At the scalar-relativistic r2SCAN level, a neutral O atom interacting with a neutral Nb atom in vacuum (lowest electronic state found, spin-unrestricted) shows a net number of unpaired spins (0.45 Å apart) of 1, a net number of unpaired spins (0.5 Å apart) of 1, a net number of unpaired spins (0.6 Å apart) of 1, a net number of unpaired spins (0.7 Å apart) of 1, a net number of unpaired spins (0.8 Å apart) of 3 and a net number of unpaired spins (0.9 Å apart) of 3.
According to scalar-relativistic r2SCAN, an isolated pair of neutral Ge and Nb atoms (lowest electronic state found, spin-unrestricted) has a net number of unpaired spins (0.3 Å apart) of 1, a net number of unpaired spins (0.35 Å apart) of 1, a net number of unpaired spins (0.4 Å apart) of 1, a net number of unpaired spins (0.45 Å apart) of 1, a net number of unpaired spins (0.5 Å apart) of 1 and a net number of unpaired spins (0.6 Å apart) of 1.
According to scalar-relativistic r2SCAN, an isolated pair of neutral Ar and Pb atoms (lowest electronic state found, spin-unrestricted) has a net number of unpaired spins (0.3 Å apart) of 0.00, a net number of unpaired spins (0.35 Å apart) of 0.00, a net number of unpaired spins (0.4 Å apart) of 0.00, a net number of unpaired spins (0.45 Å apart) of 0.00, a net number of unpaired spins (0.5 Å apart) of 4 and a net number of unpaired spins (0.6 Å apart) of 4.
According to scalar-relativistic CCSD(T), an isolated pair of neutral As and Ru atoms (lowest electronic state found, spin-unrestricted) (remark: unlike r2SCAN's) has a net number of unpaired spins (0.8 Å apart) of 1, a net number of unpaired spins (1 Å apart) of 1 and a net number of unpaired spins (2 Å apart) of 1.
According to scalar-relativistic r2SCAN, a neutral He atom interacting with a neutral Ti atom in vacuum (lowest electronic state found, spin-unrestricted) has a net number of unpaired spins (1.2 Å apart) of 4, a net number of unpaired spins (1.3 Å apart) of 4, a net number of unpaired spins (1.4 Å apart) of 4, a net number of unpaired spins (1.5 Å apart) of 4, a net number of unpaired spins (1.6 Å apart) of 4 and a net number of unpaired spins (1.8 Å apart) of 4.
According to scalar-relativistic r2SCAN, a neutral He atom interacting with a neutral Y atom in vacuum (lowest electronic state found, spin-unrestricted) has a net number of unpaired spins (0.7 Å apart) of 3, a net number of unpaired spins (0.8 Å apart) of 3, a net number of unpaired spins (0.9 Å apart) of 3 and a net number of unpaired spins (1 Å apart) of 1.
According to scalar-relativistic Hartree-Fock, an isolated pair of neutral As and Kr atoms (lowest electronic state found, spin-unrestricted) (remark: unlike r2SCAN's) has a net number of unpaired spins (0.7 Å apart) of 3 and a net number of unpaired spins (2.4 Å apart) of 3.
At the scalar-relativistic Hartree-Fock level, a neutral Mo atom interacting with a neutral Ru atom in vacuum (lowest electronic state found, spin-unrestricted) (remark: unlike r2SCAN's) shows a net number of unpaired spins (0.4 Å apart) of 4, a net number of unpaired spins (0.45 Å apart) of 2, a net number of unpaired spins (0.8 Å apart) of 4, a net number of unpaired spins (1 Å apart) of 4 and a net number of unpaired spins (1.1 Å apart) of 4.
According to scalar-relativistic r2SCAN, a neutral F atom interacting with a neutral Ar atom in vacuum (lowest electronic state found, spin-unrestricted) has a net number of unpaired spins (0.125 Å apart) of 3, a net number of unpaired spins (0.15 Å apart) of 3, a net number of unpaired spins (0.2 Å apart) of 3, a net number of unpaired spins (0.25 Å apart) of 3, a net number of unpaired spins (0.3 Å apart) of 3 and a net number of unpaired spins (0.35 Å apart) of 1.
According to scalar-relativistic r2SCAN, a neutral O atom interacting with a neutral Sb atom in vacuum (lowest electronic state found, spin-unrestricted) has a net number of unpaired spins (1.1 Å apart) of 1, a net number of unpaired spins (1.2 Å apart) of 1, a net number of unpaired spins (1.3 Å apart) of 1, a net number of unpaired spins (1.4 Å apart) of 1, a net number of unpaired spins (1.5 Å apart) of 1 and a net number of unpaired spins (1.6 Å apart) of 1.
According to scalar-relativistic Hartree-Fock, a neutral Na atom interacting with a neutral P atom in vacuum (lowest electronic state found, spin-unrestricted) (remark: unlike r2SCAN's) has a net number of unpaired spins (0.15 Å apart) of 0.00.
At the scalar-relativistic r2SCAN level, an isolated pair of neutral Co and Y atoms (lowest electronic state found, spin-unrestricted) shows a net number of unpaired spins (0.25 Å apart) of 0.00, a net number of unpaired spins (0.3 Å apart) of 2, a net number of unpaired spins (0.35 Å apart) of 2, a net number of unpaired spins (0.4 Å apart) of 2, a net number of unpaired spins (0.45 Å apart) of 2 and a net number of unpaired spins (0.5 Å apart) of 2.
According to scalar-relativistic ωB97M-V, an isolated pair of neutral S and Te atoms (lowest electronic state found, spin-unrestricted) (remark: unlike r2SCAN's) has a net number of unpaired spins (0.3 Å apart) of 0.00.
At the scalar-relativistic LDA level, an isolated pair of neutral Ca and Cr atoms (lowest electronic state found, spin-unrestricted) (remark: unlike r2SCAN's) shows a net number of unpaired spins (1.6 Å apart) of 2 and a net number of unpaired spins (2.2 Å apart) of 4.
According to scalar-relativistic r2SCAN, an isolated pair of neutral Na and Cl atoms (lowest electronic state found, spin-unrestricted) (remark: spin-contaminated, so the true ground state's may differ) has a net number of unpaired spins (0.125 Å apart) of 0.00, a net number of unpaired spins (0.15 Å apart) of 0.00, a net number of unpaired spins (0.2 Å apart) of 0.00, a net number of unpaired spins (0.25 Å apart) of 0.00 and a net number of unpaired spins (0.3 Å apart) of 0.00.
According to scalar-relativistic PBE0, an isolated pair of neutral Fe and Sr atoms (lowest electronic state found, spin-unrestricted) (remark: unlike r2SCAN's) has a net number of unpaired spins (0.7 Å apart) of 2 and a net number of unpaired spins (2.2 Å apart) of 4.